{"formula": "GaPO4(100)", "sg": "I-4", "case": "t_film = 7.4 Å", "xc": "PW91", "IP [eV]": 8.62}
{"formula": "diamond cubic Si(111)", "sg": "Fd-3m", "case": "9.5-Å-thick slab passivated with hydrogen", "xc": "DFT-PBEsol", "IP [eV]": 4.77}
{"formula": "orthorhombic perovskite ZnNaF3(001)", "case": "t_film = 10.8 Å", "xc": "HSE06@PBE", "conduction band minimum below the vacuum level [eV]": 3.06}
{"formula": "MgCdSe2", "sg": "P3m1", "case": "(11-20) surface, 8.5 Å film", "xc": "PET-OMAD-S (machine-learned potential)", "surface formation energy [J m⁻²]": 0.37}
{"formula": "VGeO4", "sg": "Cmmm", "case": "(010) surface, 12.9 Å film", "xc": "MACE-MPA-0 (machine-learned potential)", "surface formation energy [J m⁻²]": 0.51}
{"formula": "Rb2SbCl6", "case": "(111)-oriented slab, approx. thickness 12 Å, K instead of the outermost Rb", "xc": "WC", "E_vac − EF [eV]": 5.26}
{"formula": "VNbLu2O8", "sg": "I-4", "case": "Zr incorporated on the Lu sublattice (site 2 of 2), 1/4 substitution", "xc": "DFT-PBEsol", "total magnetic moment per cell [μ_B]": 1, "highest spin moment of any atom [μ_B]": 0.348}
{"formula": "Hf2Ge(101)", "sg": "I4/mcm", "case": "t_film = 10.3 Å", "xc": "DFT-PBEsol", "mean nearest-neighbour (NN) spacing [Å]": 2.742, "geometric slab thickness excluding atomic radii [Å]": 8.644, "minimum interatomic distance [Å]": 2.664}
{"formula": "LaBC", "sg": "I4mm", "case": "Ca substituting for La, 1 in 8", "xc": "DFT-r2SCAN", "D(E) averaged from about 0.4 eV below to about 0.4 eV above EF [states/eV per atom]": 0.377}
{"formula": "GeSi2N4", "sg": "Pm", "case": "neutral vacancy on the N sublattice (site 8 of 8), simulation box of 28 atoms", "xc": "DFT-PBEsol", "remark": "doubtful", "total magnetic moment per cell [μ_B]": 0.439, "highest spin moment of any atom [μ_B]": 0.121}
{"formula": "InMgMn6C2", "sg": "Fm-3m", "xc": "DFT (LDA)", "remark": "doubtful: it includes the strain energy of another functional's geometry", "formation energy per atom [eV atom⁻¹]": 0.02}
{"formula": "Cd2Ru2LaB", "sg": "P4/mmm", "case": "Ag incorporated on the Ru sublattice, 1/8 substitution", "xc": "DFT-PBE", "remark": "doubtful: it includes the strain energy of another functional's geometry", "substitution energy E_sub [eV]": 0.33}